B on the Si site near the a-SiO2/a-InGaZnO4 heterointerface (interface model 2), 3.0 Å from interface 1 on the amorphous SiO2 side / TASK (remark: one site in one model; one charge is only metastable; the same calculation in HSE06 missed its lab check) / defect level (+1/0) above E_V of a-InGaZnO4: -0.55 eV
V_O–2H complex near the interface of a-Al2O3 on a-InGaZnO4, 1.6 Å from interface 2 on the amorphous InGaZnO4 side / HSE (remark: one site in one model; one charge is only metastable; the passivant doesn't stay bonded at the defect; this method missed its lab check) / defect level (+2/+1) above E_V of a-InGaZnO4: 4.58 eV